Calculated properties

Calculations on Cu$_3$AuAg$_6$ (C2) with PBEsol yield a volume of 15.2 Å³ per atom. Calculations on v$_\text{O}$ (q = 0) (site 3 of 3) in SrZnB$_2$O$_5$ (C2) (27-site supercell) with r²SCAN yield a mean outward shift of the defect site's first shell of neighbours of -0.301 Å and a largest shift of a host atom of 0.691 Å. With WC, we obtain for BeHgS$_2$ (I$\bar{4}$2d) a hole mass (harmonic mean over directions) of 0.467 m_e. Calculations on a (0001) film of Mn3Co (about 8 Å thick, with Ru for the outermost Co) with v2-sregTM yield a density of states within about 0.2 eV of the Fermi level of 1.010 states/eV per atom. With PET-OMat-S (machine-learned potential), we obtain for a (010) slab of CsRbAu$_2$ (Amm2) (12.3 Å slab) a surface energy of 0.25 J/m². Calculations on a (010) slab of Nb$_2$Co$_3$Ag (Ama2) (4.1 Å slab) with r²SCAN yield a calculated band gap of 0.00 eV. With r²SCAN, we obtain for Ta$_\text{V}$ (next to 8 Mo and 6 V) in VMo (Pmmn) (x_Ta = 12.5%) a lattice constant a of 3.100 Å, a lattice constant b of 4.405 Å, a lattice constant c of 8.622 Å, a mean distance from the doped site to its 14 nearest neighbours of 2.872 Å and a change in volume per atom of 2.274 %. With LDA, we obtain for a (010) slab of Cu$_5$Sb (C2/m) (5.6 Å slab) a surface energy of 1.62 J/m². Calculations on Ti$_5$TaIr$_2$ (P$\bar{4}$m2) with rev-vdW-DF2 yield a density of states within about 0.4 eV of the Fermi level of 1.200 states/eV per atom. With PBEsol, we obtain for Cd substituting for Pd (12-fold site) in SrPd3P (C2/m) (1 in 18) a density of states within about 0.4 eV of the Fermi level of 0.387 states/eV per atom. With LAK, we obtain for Se$_\text{Pb}$ (q = 0) (site 1 of 2) in Pb$_6$Se$_5$Te (C2/m) (36-atom cell, μ$_i$ = μ$_i$(pure element)) (remark: doubtful: it includes the strain energy of another functional's geometry) a formation energy of 2.35 eV. With r²SCAN, we obtain for Si$_\text{S}$ in stannite copper cadmium tin sulfide (I$\bar{4}$2m) (site fraction 1/16) a substitution energy of 2.88 eV.